substitutional defect Sb_Sn in an unsupported SnO sheet one monolayer thick was studied in r²SCAN+rVV10 (remark: not checked against measurements), where its formation enthalpy of the neutral defect relative to solid Sb and α-Sn equals 1.83 eV.

Within scalar-relativistic r²SCAN, a neutral Mo atom interacting with a neutral Te atom in vacuum (most stable electronic state found) is found to have a HOMO eigenvalue at an interatomic distance of 2.4 Å of -4.39 eV.

Within transition-state theory on rev-vdW-DF2//r²SCAN+rVV10, the ligand transfer F* + Hacac → acac* + HF, which hands acac to a top Si atom (originally bonded to 3 O and 1 F) on (101) surface of α-cristobalite SiO₂ with 4.9 F/nm² (lateral cell area of 1.63 nm²) (remark: r2SCAN+rVV10 missed its lab check on barriers; the products lie above the transition state) is found to have a lg(r/s⁻¹) per free surface site at 150 °C, starting from the gas at a pressure of 1 Torr of -9.5, a lg(r/s⁻¹) per free surface site at 250 °C, starting from the gas at a pressure of 1 Torr of -7.8, a lg(r/s⁻¹) per free surface site at 350 °C, starting from the gas at a pressure of 1 Torr of -6.5, a log10 of the unimolecular rate constant in s⁻¹ at 150 °C, adsorbed state to transition state of -1.8, a log10 of the unimolecular rate constant in s⁻¹ at 250 °C, adsorbed state to transition state of 0.8 and a log10 of the unimolecular rate constant in s⁻¹ at 350 °C, adsorbed state to transition state of 2.6.

Within binary-encounter-Bethe (BEB) theory on Hartree-Fock orbitals with an ωB97M-V threshold, gaseous SiF2(OEt) (name: ethoxodifluorosilicon) (remark: not checked against measurements) is found to have a total electron-impact ionization cross section Q_ion(70 eV) of 10.2 Å², a total electron-impact ionization cross section Q_ion(100 eV) of 10.4 Å², a total electron-impact ionization cross section Q_ion(200 eV) of 8.93 Å², a total electron-impact ionization cross section Q_ion(500 eV) of 5.57 Å² and a total electron-impact ionization cross section Q_ion(1000 eV) of 3.47 Å².

O vacancy near the amorphous La₂O₃/amorphous HfO₂ interface (3.5 Å from interface 2 in a-La₂O₃, coordinated by 4 La) was studied in HISS (remark: one site in one model; a nearby site is lower; a lower state of another sort isn't counted; not converged with the cell's size; a lower structure may be missing; the same calculation in HSE06 missed its lab check), where its (+2/+1) charge transition level above the VBM of amorphous La₂O₃ equals 4.15 eV.

One CO2 molecule in amorphous SiOCN (hydrogen content 11 at.%, cell composition Si₄₀O₄₀N₁₈C₁₀H₁₄) was studied in transition-state theory on PBE0-D3(BJ) on r²SCAN+rVV10 geometries (remark: not checked against measurements; the glass is a bond-switching model; may hold only below about 10^3 Pa; for the intact gas, which may also react with the glass; uncertain by an order of magnitude or more; a real film may be far more permeable), where its log10 permeability in mol/(m s Pa) at 25 °C (dilute-gas limit, median of 5 cells) equals -28.1.

Within ωB97M-V//ωB97X-D3(BJ), gaseous RuMe (name: methylruthenium) (remark: not checked against measurements; a ground state's spin is unsure) is found to have an adiabatic ionization energy (AIE) of 7.51 eV.

EtCOOH adsorbed on bare NiAl(110) (molecular adsorption, coverage 1.08 nm⁻²) was studied in r²SCAN+rVV10, where its net QTAIM charge of the adsorbate equals -0.17 e and its adsorbate-induced work function change equals -1.26 eV.

The recoil ejection of O from the surface of bare α-Al2O3(0001) (kick along the outward normal to the O atom, which has 3 O-Al bonds to the surface and lies 0.14 Å below the highest atom, 1.37 nm² cell at 0 K) was studied in RPBE on r²SCAN geometries (remark: not checked against measurements), where its neutral O removal energy at frozen geometry equals 8.45 eV.

a 4-atom Pt cluster on monolayer MoS2 (unreacted with the surface) was studied in HSE06+D3(BJ)//r²SCAN+rVV10 (remark: the same calculation in r2SCAN+rVV10 missed its lab check), where its energy of the heaped or upright form less the flat-lying form equals -1.37 eV.

Within PBEsol, sulfur at the coincidence-lattice interface of iridium (111) with the titanium-terminated (111) face of TiN (1 solute per 1.02 nm², 16:13 surface unit cell match, twist angle 13.9°, TiN strain 0.8% and 0.8%) (remark: the same calculation in r2SCAN missed its lab check; an idealized interface, with no sites tried inside the TiN; the conductor would break within itself first) is found to have a change in ideal work of separation per segregant atom, Rice-Wang thermodynamic model, segregant on the TiN fracture surface (negative if embrittling) of -4.89 eV.

Within CCSD(T)//ωB97X-D3(BJ), the gas-phase dissociation SnMe2I2 → SnMeI2 + CH3 (remark: not checked against measurements) is found to have a dissociation energy at 0 K of 2.81 eV.

Within scalar-relativistic MP2, a neutral F atom interacting with a neutral Pt atom in vacuum (most stable electronic state found, E = 0 for the dissociated atoms) (remark: not checked against measurements; lacks spin-orbit coupling, which matters here) is found to have an energy relative to the separated atoms at R = 0.8 Å of 186.0 eV, an energy relative to the separated atoms at R = 0.9 Å of 111.3 eV, an energy relative to the separated atoms at R = 1 Å of 65.95 eV, an energy relative to the separated atoms at R = 1.1 Å of 37.78 eV, an energy relative to the separated atoms at R = 1.2 Å of 20.30 eV and an energy relative to the separated atoms at R = 1.3 Å of 9.629 eV.

Within LDA, Ti-alloyed polar Pca2₁ ZrO₂ with Ti on 6.25% of cation sites (Zr₃₀Ti₂O₆₄ SQS (one configuration), (111) film, in-plane strain -3% biaxial, single domain, long axis labelled 1, polarization axis labelled 3 with its sense taken from the fluorite parent) (remark: not checked against measurements) is found to have a piezoelectric tensor element e33 of -3.00 C/m², a piezoelectric tensor element e31 of -1.04 C/m², a piezoelectric tensor element e32 of -2.29 C/m², a piezoelectric tensor element e15 of -0.15 C/m² and a piezoelectric tensor element e24 of 0.87 C/m².

gaseous HfCp2Cl (name: chlorobis(cyclopentadienyl)hafnium) was studied in binary-encounter-Bethe (BEB) theory on Hartree-Fock orbitals with an ωB97M-V threshold (remark: not checked against measurements; Hartree-Fock's electronic state may differ from DFT's), where its maximum total electron ionization cross section σ_max equals 29.0 Å² and its electron energy at the ionization cross section maximum equals 71 eV.

the aqueous equilibrium [Al(H2O)6]³⁺ + C4H2O4²⁻ ⇌ [Al(C4H2O4)(H2O)4]⁺ + 2 H2O (ligand, in any protonation state: maleate) was studied in LC-ωPBE-D3(BJ)/SMD//B3LYP-D4 with no outer waters (remark: the same calculation in ωB97M-V/SMD missed its lab check; the method's mean absolute error on like measurements is 8.8 log units), where its log10 K_assoc at T = 25 °C equals 21.9.

Within harmonic transition-state theory on rev-vdW-DF2, the reaction Ru(dmbd)(CO)3* + O* → Ru(CO)3* + CH3C(CH2)C(CH2)(CH3)O* on Ru(10-11) (dmbd: 2,3-dimethylbutadiene) (remark: this method missed its lab check on barriers; a much lower path may exist) is found to have a common logarithm of the rate constant of the forward reaction in s⁻¹ per site, at 200 °C and unit coverages of -9.8, a common logarithm of the rate constant of the forward reaction in s⁻¹ per site, at 300 °C and unit coverages of -5.6 and a common logarithm of the rate constant of the forward reaction in s⁻¹ per site, at 400 °C and unit coverages of -2.6.

the reaction MoH2Cp2* → MoH2(cyclo[CCHCHCHCH])(Cp)* + H* on Si-terminated Mo5Si3(110) was studied in rev-vdW-DF2 (remark: the saddle has no imaginary mode on a rigid slab), where its length of the breaking C-H bond in the transition state equals 1.30 Å, its net Bader charge of the adsorbate at the transition state equals -0.36 e and its zero-point vibrational energy correction to the forward reaction barrier equals -0.15 eV.

tetragonal (P42/nmc) ZrO₂:Al with Al at a cation-site fraction of 6.25% and compensating V_O at an O-site fraction of 1.56% (εxx = εyy = -3% referred to the polar phase's (111) plane, this phase's own lowest-energy orientation, one SQS realization, Zr₃₀Al₂O₆₃) was studied in LDA (remark: the same calculation in r2SCAN+rVV10 missed its lab check; linear only in small fields), where its average clamped static dielectric constant equals 37.9, its out-of-plane static permittivity at fixed strain, fourfold axis about 55° from the film normal equals 50.5, its lowest eigenvalue of the clamped static dielectric tensor equals 20.5, its middle eigenvalue of the static dielectric tensor at fixed strain equals 33.8 and its largest principal low-frequency dielectric constant, clamped (fixed strain) equals 59.3.

Within PBE0-D3(BJ), the gas-phase reaction Ti(OEt)4 → Ti(OEt)3 + OEt is found to have a Ti-O internuclear distance to the outgoing ligand in the undissociated reactant of 1.797 Å, a total Wiberg-Mayer bond index to the leaving ligand of 0.96, a k_rel (relaxed force constant) of the bond undergoing dissociation of 332 N/m, a Q_Bader(L), L = leaving ligand, reactant geometry of -0.58 e and a vertical electronic dissociation energy (unrelaxed fragments) of 443 kJ/mol.

A Ga atom (bonded to 5 O at 1.82 to 2.11 Å) in amorphous InGaZnO₄ (defect-free, melt-quenched sample 5) was studied in LAK on r²SCAN geometries (remark: such values missed their lab check; a learned potential made the glass), where its C_Q (e²qQ/h) of ⁷¹Ga equals -18.2 MHz.

gaseous SiMe2(NHMe) (name: dimethyl(methylamido)silicon) was studied in ωB97M-V without VV10//ωB97X-D3(BJ) (remark: not checked against measurements), where its isotropic static electronic polarizability equals 12.5 Å³.

Within LDA, Sc-substituted m-phase ZrO₂ (P21/c) with a Sc cation fraction of 6.25% and a compensating O-vacancy fraction of 1.56% (εxx = εyy = +1% referred to the polar phase's (001) plane, this phase's own lowest-energy orientation, one SQS realization, Zr₃₀Sc₂O₆₃) (remark: not checked against measurements) is found to have a smallest pseudocubic lattice constant of 5.065 Å, a median of the three pseudocubic lattice parameters of 5.201 Å and a pseudocubic long-axis length of 5.253 Å.

An ordered monolayer of the carboxylic acid C19H38O2 (R-COOH → RCOO* + H*, R = octadecyl, H* on a surface anion) on bare m-ZrO₂(1̄11) surface (areal density 2.25 nm⁻², 1-molecule supercell) was studied in optB88-vdW on rev-vdW-DF2 geometries (remark: not checked against measurements), where its reaction energy per molecule relative to the uncoated surface and gas-phase molecules (negative = favorable) equals -4.41 eV.

The etch reaction PdCl2(s) + NH3(g) → PdCl2(NH3)(g) of PdCl₂ bulk (space group Pnnm) was studied in RPBE//r²SCAN+rVV10 (remark: only r2SCAN+rVV10 has a lab check's verdict), where its net reaction energy per atom removed equals 0.18 eV.

the reaction Ir(cyclo[CCHCHCHCH])(CH2CHCHCH2)* → Ir(CH2CHCHCH2)* + cyclo[CCHCHCHCH]* on Ir(211) was studied in optB88-vdW//rev-vdW-DF2 (remark: the same calculation in rev-vdW-DF2 missed its lab check), where its reaction barrier measured from the adsorbed reactant equals 1.29 eV.

Within ωB97M-V without VV10//ωB97X-D3(BJ), gaseous SnH3(NiPr2) (name: (diisopropylamido)trihydridotin) is found to have a magnitude of the dipole moment of 0.75 D.

Within ωB97M-V/SMD//B3LYP-D4, the oxidative attack of aqueous HO₂⁻ on the Ge–Si bond of the Ge(OH)₃–SiH₃ cluster model of SiGe (stepwise oxidation mechanism, 3 additional explicit waters, etchant concentration 1 mol/L) (remark: this method missed its lab check) is found to have an electronic energy of the entrance-channel complex relative to the separated-reactant asymptote of -61.1 kJ/mol, an electronic energy of TS1 (Si–O bond formation) relative to the isolated reactants of -55.5 kJ/mol, an electronic energy of the first intermediate relative to the separated reactants (with the bond whole) of -77.0 kJ/mol, an electronic energy of TS2 (Ge-Si bond cleavage) relative to the separated reactants of -64.3 kJ/mol, an electronic energy of the second intermediate relative to the separated reactants (with the bond broken and nothing in its place) of -124.6 kJ/mol and an electronic energy of the third transition state relative to the separated reactants (Si-O forms and H transfer) of -82.8 kJ/mol.

the gas-phase reaction [Be(OiPr)2]2 → 2 Be(OiPr)2 was studied in CCSD(T)//PBE0-D3(BJ) (remark: not checked against measurements), where its ΔH_298K of dissociation equals 250.0 kJ/mol.

Within PBE0-D3(BJ), the gas-phase reaction Cu(tfac)2 → Cu(tfac) + tfac (tfac: trifluoroacetylacetonato) is found to have a closest Cu···O distance to the leaving ligand in the undissociated reactant of 1.909 Å, a largest Cu-O separation between the centre and the leaving ligand in the reactant of 1.912 Å, a total Wiberg-Mayer bond index to the leaving ligand of 0.58, a Q_Bader(L), L = leaving ligand, reactant geometry of -0.64 e and a vertical electronic dissociation energy (unrelaxed fragments) of 398 kJ/mol.

Within optB88-vdW//rev-vdW-DF2, Al(Me-amd) adsorbed on Al-terminated θ-CuAl2(001) (Me-amd: N,N'-dimethylacetamidinate) (remark: the same calculation in rev-vdW-DF2 missed its lab check) is found to have a formation energy w.r.t. Al(s) + CH₄(g) + NH₃(g) + H₂(g) of 2.43 eV.

Within optB88-vdW, PH3 adsorbed on bare C54-TiSi2(001) (coverage 0.64 per nm², intact) (remark: not checked against measurements; the thin slab distorts; the surface is metastable, as it has a lower form; at best metastable, as a reacted form is lower in r2SCAN+rVV10) is found to have an adsorption energy (negative if bound) of -1.12 eV.